DFT results

When a (001) film of AuSn4 (about 10 Å thick, with In for the outermost Sn) is calculated with GGA-PBEsol, the work function is 3.92 eV.

We ran GGA-PBEsol on RbSe in P-62m and found that its formation energy per atom is -0.92 eV per atom.

We ran HSE06 hybrid DFT on the (010) surface of Zr5In in Cmmm (13.6 Å film) and found that its calculated VBM–CBM gap is 0.00 eV.

When a (100)-oriented orthorhombic La₃Pd surface in Pnma (10.8 Å thick) is calculated with SevenNet-l3i5 (machine-learned potential), the surface energy per unit area is 0.52 J/m2.

We ran WC on cubic Mg₃HgTe₄ in P4̄3m and found that its Hill shear modulus is 11.27 GPa, its Young's modulus (Voigt–Reuss–Hill average) is 30.81 GPa, its c11 is 47.66 GPa, its c12 is 34.04 GPa, its c44 is 15.79 GPa and its ν_VRH is 0.367.

We ran r2SCAN meta-GGA on triclinic Mn₂FePtNi₄Pd₄ in P1 and found that its mass per unit volume is 10.69 g/cm^3, its average nearest-neighbour interatomic distance is 2.580 Å, its a-axis lattice constant is 5.314 Å, its unit cell dimension b is 5.332 Å, its unit-cell edge length c is 6.458 Å and its average distance from Ni to its 12 nearest neighbors is 2.641 Å.

We ran GAM on Te-site Bi (Bi(Te)) (site 6 of 6) in triclinic Cd₃Hg₂ZnTe₆ in P1 (sublattice concentration 1/18) (remark: doubtful: it includes the strain energy of another functional's geometry) and found that its substitution energy is 1.84 eV.

We ran HISS on In substituting for Sn (site 5 of 5) in Sn5Ge3Si4 in Pm (1 in 10) and found that its D(E) averaged from about 0.4 eV below to about 0.4 eV above E_F is 0.083 states/eV per atom.

When Al substituting for Ge (next to 4 Sn) in SnGe2 in I-4m2 (1 in 20) is calculated with r2SCAN meta-GGA, the a-axis lattice constant is 4.225 Å, the unit-cell edge length c is 18.05 Å, the mean dopant–neighbour distance over the 4 closest atoms is 2.628 Å and the volume change per atom is 0.253 %.

We ran GGA-PBEsol on a (112̄0)-oriented rhombohedral Zr₃NbC₂N₂ surface in R3̄m (8.1 Å thick) and found that its D(E) averaged from about 0.2 eV below to about 0.2 eV above E_F is 0.370 states/eV per atom.

When a (100)-oriented TiAl3-type VPd₃ surface (5.7 Å thick) is calculated with GGA-PBEsol (remark: not the ground state), the total magnetic moment per atom is 0.40 μB per atom.

We ran HSE06 hybrid DFT on a (101)-oriented tetragonal RhAuIn₄ surface in P4/mmm (14.8 Å thick) and found that its work function is 4.05 eV.

When orthorhombic PbHg₄Se₅ in Imm2 is calculated with PET-MAD-S 1.6 (machine-learned potential), the formation energy per atom is -0.28 eV per atom.

When N-site O (O(N)) (site 4 of 7) in rhombohedral Hf₄Zr₂TiN₇ in R3m (14.3% O doping) is calculated with vdW-DF3-opt1, the D(E) averaged from about 0.4 eV below to about 0.4 eV above E_F is 0.351 states/eV per atom.

We ran N12 on a (001)-oriented orthorhombic Ti₃SiC surface in Pnma (11.8 Å thick) and found that its work function is 3.66 eV.

When tetragonal In₂Au₂Sn₃ in I4mm is calculated with HSE06 hybrid DFT, the D(E) averaged from about 0.4 eV below to about 0.4 eV above E_F is 0.351 states/eV per atom.

When O-site P (P(O)) (site 5 of 5) in triclinic H₂CuSeO₅ in P1̄ (sublattice concentration 1/20) is calculated with DD-r2SCANH (remark: doubtful), the calculated largest energy gap near the Fermi level is 2.371 eV.

We ran PET-MAD-S 1.6+D3(BJ) (machine-learned potential) on a (112̄0)-oriented trigonal MgCd₂STe₂ surface in P3m1 (4.4 Å thick) and found that its surface energy per unit area is 0.36 J/m2.

We ran HSE06+D3(BJ) on neutral Zr on the S site (Zr(S)) (site 1 of 2) in monoclinic ZrS₂I₂ in C2/m (30-site supercell) (remark: doubtful) and found that its calculated largest energy gap near the Fermi level is 0.875 eV.

We ran PET-MAD-S 1.6 (machine-learned potential) on a (111)-oriented cubic RuIr₃ surface in Pm3̄m (8.8 Å thick) and found that its surface energy per unit area is 2.54 J/m2.

When a (110)-oriented cubic Cs₂KInCl₆ surface in Fm3̄m (11.5 Å thick) is calculated with HSEsol+SOC, the calculated VBM–CBM gap is 4.75 eV.

When a (110)-oriented cubic CeAgCd₂ surface in Fm3̄m (5.0 Å thick) is calculated with r2SCAN+SOC, the total magnetic moment per atom is 0.27 μB per atom.

We ran GGA-PBEsol on F substituting for B in Ta3B2 in P4/mbm (1 in 12) and found that its substitution energy is 1.18 eV.

When a (112̄0)-oriented rhombohedral Au₂SbTe surface in R3̄m (6.1 Å thick) is calculated with r2SCAN meta-GGA, the calculated VBM–CBM gap is 0.00 eV.